formula; symmetry; case; functional; remark; result
monoclinic HfO2; P21/c; Rh on Hf's site, net spin 1 μB at charge -4 and 0 μB at charge -5; HSE06; "one charge is never the lowest (negative U); the host also self-traps holes; such values missed their lab check"; emission bandwidth at 0 K for hole capture by a center of charge -5 0.42 eV
gaseous TiH; -; -; PBE0-D3(BJ); -; quartet-to-broken-symmetry-doublet energy difference 54.8 kJ/mol
amorphous Si3N4 with 4.3 F and 4.3 NH per nm²; -; "etch step (*N)2SiF2 + HF(g) + NH3(g) → (*N)SiF3 + *NH + NH3(g) (HF breaking the Si-N back bond, with NH3 as the proton's relay; once the site has reacted with 1 HF), at the Si that starts bonded to F at 1.58, F at 1.58, N at 1.72 and N at 1.74 Å, whose 1.72 Å bond breaks, 1.16 nm² cell"; r2SCAN+rVV10; "one patch of a glass that a learned potential made; one site of one small amorphous model; the surface is metastable, as it has a lower form"; zero-point correction to the barrier measured from the separated reactants 0.11 eV
bare Rh(111); -; "C atom (bonded to H and 2 C, and to Rh of the surface; one of 4 alike) of intact adsorbed benzotriazole, coverage 1.01 per nm²"; PBEsol ΔSCF on r2SCAN+rVV10 geometries; not checked against measurements; core-level C 1s binding-energy shift (relative to C bonded to H and 2 C in gaseous benzotriazole, 1.38 and 1.39 Å from its heavy neighbours, after adding the adsorbate-free surface's work function) -1.10 eV
alpha-quartz SiO2; -; Zn_{Si}, charge -1, spin 1/2, about C2 symmetry, nucleus: O with 1 Si at 1.59 Å and 1 Zn at 1.86 Å, with the most spin, mean of 4 alike; r2SCAN on HSE06 geometries; -; net unpaired spin inside the atomic Voronoi polyhedron 0.188 electrons
pristine TiN(100); -; "reaction MoO2Cl2 → MoO2Cl* + Cl* at a full inhibitor layer of 1,2,4-triazole (bound by triazole → C2H2N3* + ½ H2; 5.6 per nm²), less one molecule per cell,, 1.78 nm² supercell"; rev-vdW-DF2//r2SCAN+rVV10; "not checked against measurements; its electronic state is in doubt"; "transition-state energy relative to the separated reactants -0.96 eV; transition-state energy relative to the adsorbed state 0.38 eV; shift of the transition-state energy by the inhibitor, inhibited less uninhibited surface, each at its best site 2.29 eV; reaction energy to the adsorbed products, relative to the separated reactants -1.61 eV"
monoclinic P21/c HfO2 co-doped with Al (6.25%) and Nb (6.25%) on the cation sublattice; -; stress-free, Hf28Al2Nb2O64 SQS supercell, one configuration; r2SCAN+rVV10; not checked against measurements; total energy difference with respect to the polar Pca2_1 polymorph -45.1 meV per formula unit
beta-Ga2O3; -; C_{O}, charge -1, at a 3-fold site of O, Cs symmetry, local vibrational mode: the highest of 2; r2SCAN; its lab check passed, but had no case like this; harmonic isotope shift ν(¹³C) − ν(¹²C) for substitution of the defect C atom -31.8 cm⁻¹
dissociative electron capture by gaseous Cr(CO)3 to form the Cr(CO)2⁻ anion and neutral CO; -; -; CCSD(T)//ωB97X-D3(BJ); "not checked against measurements; a ground state's spin is unsure"; thermodynamic threshold energy at 0 K 0.59 eV
Cl in place of one Ni atom 3.8 Å below the Si-terminated NiSi2(111) surface; -; Cl relaxes off the site; r2SCAN+rVV10 on rescaled rev-vdW-DF2 geometries; the same calculation in rev-vdW-DF2 missed its lab check on pure metals; substitutional defect formation energy E_f (Cl source: gaseous HCl − ½ H2, Ni sink: ferromagnetic solid Ni) 6.12 eV
[Co(NH3)4(H2O)2]²⁺ in aqueous solution; -; S = 3/2 state in an octahedral environment; B3LYP-D4/C-PCM with no outer waters; -; largest harmonic wavenumber 3835 cm⁻¹
monoclinic ZrO2; P2_1/c; Re_{Zr}, μ_i = μ_i(pure element) for every species; HSE06; "a hybrid suits this metal reservoir poorly; not checked against measurements"; defect formation energy of the -1 charge state for E_F at the valence band edge 12.29 eV
gas-phase reaction Rh(allyl)(CO)3 → Rh(allyl)(CO)2 + CO; -; -; PBE0-D3(BJ); -; "Rh-C internuclear distance to the outgoing ligand in the undissociated reactant 1.985 angstrom; total Wiberg-Mayer bond index to the leaving ligand 0.61; inverse compliance constant of the breaking bond 165 N/m; sum of Bader atomic charges over the leaving ligand in the reactant -0.12 e; electronic dissociation energy with fragments kept at their geometries in the reactant 109 kJ/mol"
SiI4/MoSi2(110) (tetragonal phase, Mo/Si-terminated); -; -; detailed balance with unit sticking on RPBE//rev-vdW-DF2; the same calculation in rev-vdW-DF2 missed its lab check on binding energies; "log10 of the rate constant for desorption in s⁻¹ at 200 °C 2.0; log10 of the rate constant for desorption in s⁻¹ at 300 °C 4.5; log10 of the rate constant for desorption in s⁻¹ at 400 °C 6.3"
wurtzite GaN; P63mc; Li on Ga's site, charge -2, no free-carrier scattering, 1e20 defects/cm³, averaged over directions; HSE06 (partly with r2SCAN force constants) + T-matrix and Boltzmann transport; the same calculation in r2SCAN missed its lab check on dopants that give free carriers; κ_L (300 K, defect mass perturbation only) 167 W/(m·K)
hydrogen-covered silicon (001) 2×1 surface; -; "reaction SnCl4(g) + H* → SnCl3* + HCl(g) (exchange with a surface group; the two bonds swap partners) at a surface Ge atom next to Si, 2.36 nm² surface cell"; HSE06-D3(BJ)//r2SCAN+rVV10; not checked against measurements; "energy of adsorption before reaction, with negative values for bound states -0.55 eV; reaction energy ΔE, separated reactants → separated products -0.79 eV; E_rxn with the gaseous product still adsorbed, relative to the separated reactants -1.07 eV; ΔE_des of the gaseous product 0.28 eV"